Calculated properties

DFT-r2SCAN run on additional Cl atom in a-Ta36Si14N50, in one cell, at the most stable site, with nearby atoms Ta 2.62, Ta 2.82, Si 2.86, N 2.87, N 2.89, N 2.90, Ta 2.95, Ta 2.97, Ta 3.25 Å away (remark: a most stable site has a host atom moved to another place, and a lower one may have been missed; a learned potential made the glass) finished: AIM charge of Cl = -0.73 e, estimated partial volume per Cl atom = 0.7 Å³, maximum host-atom displacement d_max (found for silicon) = 1.96 Å
r²SCAN on r²SCAN+rVV10 geometries run on β-Si3N4(0001) with 6.0 NH2 and 6.0 NH per nm², Cl atom (bonded to Si; accepting an H bond from N; one of 2 alike) of intact adsorbed SiCl4, coverage 0.67 per nm² finished: Bader charge on Cl in the ground state = -0.75 e, Bader charge of Cl with the core hole (hole charge included) = 0.00 e, number of electrons gained by the adsorbate on core-hole formation from Bader analysis, which overestimates the charge transfer = 0.13, range of initial-state Cl 2p3/2 core-level shifts among like atoms (max − min) = 0.09 eV
r²SCAN on r²SCAN+rVV10 geometries run on O(2×2)/Ru(0001) surface with hcp-site O at 1/4 ML coverage, Cl atom (in Cl2Ge; bonded to Ge) of reacted GeCl4 (split into Cl2Ge (on O and Ru) and 2 × Cl (on Ru)), θ = 0.99 nm⁻² (remark: other products may be lower) finished: Bader charge on Cl in the ground state = -0.50 e, Bader charge of Cl with the core hole (hole charge included) = 0.07 e, number of electrons gained by the adsorbate on core-hole formation from Bader analysis, which overestimates the charge transfer = 0.73
r²SCAN on r²SCAN+rVV10 geometries run on α-cristobalite SiO2(101) surface with 4.9 single silanol groups per nm², Cl atom (in C3H7Cl2HfO; bonded to Hf; accepting an H bond from O; one of 2 alike) of the adsorbed product of the step O-HfCl3* + iPrOH → O-HfCl2(OiPr)* + HCl (earlier: HfCl4 binds at O-H and loses Cl as HCl), θ = 0.61 nm⁻² (remark: the product may have lower forms) finished: Bader charge on Cl in the ground state = -0.66 e, Bader charge of Cl with the core hole (hole charge included) = 0.08 e, number of electrons gained by the adsorbate on core-hole formation from Bader analysis, which overestimates the charge transfer = 0.14, range of initial-state Cl 2p3/2 core-level shifts among like atoms (max − min) = 0.05 eV